DFT results

r2SCAN + one-dimensional multiphonon theory with HSE06 coupling run on monoclinic HfO2, B in an interstitial position, total magnetization (μB): 1 for q = 0, 0 for q = -1 (remark: one charge is never the lowest (negative U); one vibration describes it poorly; near or past the s-wave limit, so it only shows fast capture; such values missed their lab check badly, and real capture can be far faster) finished: direct multiphonon capture cross-section at 300 K (electron capture at charge 0) = 3.5e-15 cm²
HSE run on β-Si3N4, defect pair of a Si-on-N antisite and a N vacancy defect, charge -1, spin 1/2, on the N site with 3 Si at a mean 1.74 Å and the N site with 3 Si at a mean 1.74 Å, about C1 symmetry, nucleus: N with 3 Si at 1.71 to 1.77 Å, 4.65 Å from the atom with the most spin (remark: this charge is never the stable one) finished: isotropic ¹⁴N hyperfine coupling a = 9.65 MHz, axial ¹⁴N hyperfine coupling b (A∥ = a + 2b) = 1.99 MHz, quadrupole coupling eQVzz/h of ¹⁴N = -1.90 MHz, field-gradient asymmetry η = 0.62, net spin on the atom (in its Voronoi cell) = 0.038 electrons, net s spin on the atom (in its PAW sphere) = 0.004 electrons
LAK + Boltzmann transport with a constant mean free path run on 211 MAX phase V2AlC, r2SCAN-optimized geometry (remark: not checked against measurements) finished: transverse orbital magnetoresistance Δρ/ρ (averaged over three axes, with field times mean free path at 100 T nm) = 0.83 %, transverse orbital magnetoresistance Δρ/ρ (averaged over three axes, with field times mean free path at 1000 T nm) = 26 %, longitudinal orbital magnetoresistance Δρ/ρ (averaged over three axes, with field times mean free path at 100 T nm) = 0.38 %, longitudinal orbital magnetoresistance Δρ/ρ (averaged over three axes, with field times mean free path at 1000 T nm) = 10 %
B2GP-PLYP-D3(BJ)//ωB97X-D3(BJ) run on the gas-phase dissociative electron attachment e⁻ + GaH2I → GaH2⁻ + I (remark: not checked against measurements) finished: thermochemical threshold energy at 0 K = 2.24 eV
rev-vdW-DF2 run on bare (001) surface of the monoclinic polymorph of WO3, ordered monolayer of the carboxylic acid C11H5F17O2 (R-COOH → RCOO* + H*, R = 1H,1H,2H,2H-perfluorodecyl, H* on a surface anion), 1.84 molecules per square nanometre, with 1 in the computational cell (remark: this kind of calculation missed its lab check; such tilts were far too large; protons moved, so the layer isn't quite the equation's product) finished: tilt of the tails from the surface normal = 63 degrees
DD-r2SCAN run on wurtzite AlN (space group P6_3mc), Hf-for-Al substitution, ground-state structure at each charge state q (remark: not checked against measurements) finished: relaxation volume (charge 0) = 9.6 Å³, slope of the formation energy with tensile biaxial strain in the (001) plane (charge 0) = -213 meV/%, slope of the formation energy with tensile strain under uniaxial stress along [100] (charge 0, minimum over orientations) = -81 meV/%, slope of the formation energy with tensile strain under uniaxial stress along [100] (charge 0, maximum over orientations) = -66 meV/%
r2SCAN with semicore states run on amorphous In-Ga-Zn oxide (In:Ga:Zn = 1:3:6), O atom (bonded to 2 Ga and 2 Zn at 1.88 to 2.10 Å), defect-free, quenched sample 2 (remark: such values missed their lab check; a learned potential made the glass) finished: quadrupole coupling C_Q of ¹⁷O = 2.86 MHz
harmonic transition-state theory on r2SCAN+rVV10//rev-vdW-DF2 run on *HF → *F + *H on TiSi2(021) (C49 phase, Si-terminated, a < c < b) (remark: the same calculation in rev-vdW-DF2 missed its lab check on barriers) finished: log10 of the forward rate constant in s⁻¹ (200 °C) = 12.5, log10 of the forward rate constant in s⁻¹ (300 °C) = 12.3, log10 of the forward rate constant in s⁻¹ (400 °C) = 12.2, log10 of the backward rate constant in s⁻¹ (300 °C, per site at unit coverages) = -1.7, log10 of the reaction probability per collision from the gas (300 °C) = -0.1
r²SCAN run on bulk GaN (P63mc) in which germanium occupies 6.25% of the gallium positions (impurity density 2.7×10²¹ cm⁻³), periodic neutral impurities, r2SCAN lattice of the undoped host, spin-orbit coupling neglected (remark: the same calculation in HSE06 missed its lab check) finished: optical effective mass along c (undoped host with as many electrons in rigid bands) = 0.593 m_e, optical effective mass perpendicular to c (undoped host with as many electrons in rigid bands) = 0.663 m_e
RPBE on rescaled r2SCAN geometries run on cubic Cu (space group Fm-3m), pair of substitutional ruthenium (replacing copper) and interstitial nitrogen atoms, supercell, N_sites = 108 (remark: not checked against measurements; only an order of magnitude, with no vibrational entropy) finished: log10 of the equilibrium pairing constant (the pairs' concentration over the product of the lone atoms', all per host atom, in dilute solution at 100 °C) = 9.5, log10 of the equilibrium pairing constant (the pairs' concentration over the product of the lone atoms', all per host atom, in dilute solution at 400 °C) = 5.6
ωB97M-V//ωB97X-D3(BJ) run on the gas-phase dissociative electron attachment e⁻ + EtNH2 → CH2NH2⁻ + CH3, parent molecule: ethylamine (remark: not checked against measurements) finished: thermochemical threshold energy at 0 K = 4.02 eV
HSE run on an O vacancy with added NH near the interface of amorphous HfO2 on amorphous In2O3, 2.4 Å into the amorphous In2O3 from interface 1 (remark: one site in one model; the glass itself may hold the carrier; the passivant doesn't stay bonded at the defect; includes a wider rearrangement of the stack; its depth differs with its charge; this method missed its lab check) finished: transition level above valence band of amorphous In2O3 (+4/+3) = 1.39 eV, transition level above valence band of amorphous In2O3 (+3/+2) = 1.74 eV, transition level above valence band of amorphous In2O3 (+2/0) = 1.80 eV